DFT results

Task: estimate the LDA on r2SCAN+rVV10 geometries result for a free-standing (001) film of 6 cation layers cut from monoclinic (P21/c) Hf0.5Zr0.5O2 (Hf and Zr in alternate planes, 2×1 cell, bare, doped with 1 Ti for Hf per 53 Å² cell, dopants in the second cation layer at the face with the lower vacuum level before doping) (remark: the same calculation in r2SCAN+rVV10 missed its lab check).
Answer: segregation energy from the film's middle (negative if favorable) -0.083 eV per Ti

Q: What does r2SCAN on r2SCAN+rVV10 geometries give for a surface Al atom (bonded to 3 Al, and to C and Zn of the adsorbate; 1.7 Å above the adsorbate-free surface's top heavy atom) beside the adsorbed product of the step ZnEt* → Zn* + Et* (earlier: ZnEt2 dissociates at its bond to Et) on clean Al(111) surface (0.91 nm⁻² coverage) (remark: the product may have lower forms)?
A: The Bader charge of Al (ground state) is 1.13 e and the Bader charge of Al (with the core hole, counting its charge) is -0.28 e.

Task: estimate the rev-vdW-DF2 result for Pd in place of one Ru atom 2.3 Å below the stepped Ru(10-15) surface.
Answer: height of Pd above the clean surface's top atoms -2.33 Å, displacement of Pd from the lattice site 0.05 Å, distance from Pd to the nearest Ru 2.62 Å, Bader charge of Pd -0.22 e and largest displacement of a host atom 0.06 Å

Q: What does B3LYP-D4/C-PCM with no outer waters give for aqueous [Pb(C2H3N3)2(H2O)3]²⁺ (roughly square pyramidal, singlet, ligand bound by 2 ring N, protonated at ring N ×2; ligand, in any protonation state: 1,2,4-triazole)?
A: The highest harmonic wavenumber is 3838 cm-1.

Q: What does HSE06 ΔSCF on r2SCAN+rVV10 geometries give for a C atom (bonded to 2 H and C, and to Hf of the surface) of intact adsorbed AlEt3 on HfO₂(-111) (monoclinic, fluorinated, F coverage 18.3 nm⁻²) (0.76 nm⁻² coverage) (remark: its lab check passed, but had no case like this; the surface is metastable, as it has a lower form; partly dissociated, with a bond stretched by over 18%; a bond of the surface opens)?
A: The core-level C 1s binding energy (from the vacuum level of the adsorbate-free surface, calibrated to one measured line) is 290.37 eV.

Task: estimate the PBEsol result for the band of the Hf-N stretch of NH2 bonded to Hf (mixed with the rock of CH3 bonded to N; 2 modes per cell) at the reacting site before the step N-Hf(NH2)(NMe2)2* + NH3 → N-Hf(NH2)2(NMe2)* + HNMe2 (earlier: Hf(NMe2)4 binds at N-H and loses NMe2 as HNMe2, then NH3 replaces the grafted group's NMe2 with NH2, releasing HNMe2) on β-Si₃N₄(0001) with 6.0 NH₂/nm² and 6.0 NH/nm² (slab model with a cell area of 1.5 nm²) (remark: not checked against measurements; less sure, as it couples to atoms that were held).
Answer: infrared intensity (per cell, field normal to the surface) 15 km/mol

Task: estimate the PBEsol ΔSCF on HSE06 geometries result for an O atom (bonded to 3 Hf at 2.02 to 2.29 Å; 2.5 Å from the defect's centre; 4.5 Å into the amorphous HfO2 from the SiO2/HfO2 interface nearest the channel's lower face) at an O vacancy (charge 0; 4.8 Å into the amorphous HfO2 from the SiO2/HfO2 interface nearest the channel's upper face) in a stack of (110) silicon with HfO₂ over an interlayer of SiO₂ (remark: atoms' shifts narrowly missed their lab check; one small model of the interface; includes this model's interface dipole).
Answer: core-level O 1s binding-energy shift (relative to the mean line inside the amorphous SiO2 on the channel's upper face without the defect) -1.49 eV, initial-state part of the O 1s shift (relative to the mean line inside the amorphous SiO2 on the channel's upper face without the defect) -0.15 eV and final-state (screening) part of the O 1s shift (relative to the mean line inside the amorphous SiO2 on the channel's upper face without the defect) -1.34 eV

Q: What does PBEsol at r2SCAN's lattice give for a pair made of a substitutional N impurity at the O site and a substitutional Ti impurity at the Hf site (N_O–Ti_Hf) in ordered Hf₀.₅Zr₀.₅O₂ (Pc) (polar orthorhombic phase, Hf and Zr in alternate (001) planes, charge +1, at a 3-fold site of O, C1 symmetry, local vibrational mode: the only one, mainly a stretch of O-N) (remark: its lab check passed, but had no case like this; may lie within the host's longitudinal optical band)?
A: The harmonic wavenumber is 843 cm-1.